First-principles data

With PBEsol, we obtain for ordered Sn$_{0.875}$Ge$_{0.125}$ (space group No. 8) (at 4 GPa) a density of states within about 0.2 eV of the Fermi energy of 0.080 states/eV per atom. Calculations on CrB-type tantalum monoboride (+1.5% uniaxial strain along [001], other dimensions held) with mTASK yield a density of states within about 0.2 eV of the Fermi energy of 0.183 states/eV per atom and an average band velocity magnitude at E$_{F}$ of 7.163 10⁵ m/s. Calculations on Sn$_{2}$VNb$_{5}$ (space group No. 115) with PBEsol yield a density of states within about 0.2 eV of the Fermi energy of 1.471 states/eV per atom. With r2SCAN+SOC, we obtain for AlAuNb (space group No. 194) a density of states within about 0.2 eV of the Fermi energy of 0.623 states/eV per atom.